Computed values

According to GGA-PBEsol, ScTiNi4Al2 [P-6m2] has a calculated band gap of 0.0 eV. At the HSE level, Hf3Rh [Pm-3n, No. 223] shows a calculated band gap of 0.0 eV. At the HSE level, VPd2 [Immm, No. 71] (-2% biaxial strain in the (010) plane) shows a calculated band gap of 0.0 eV. According to r2SCANh, CsLi2AsO4 [I-42m, No. 121] has a calculated band gap of 5.1 eV.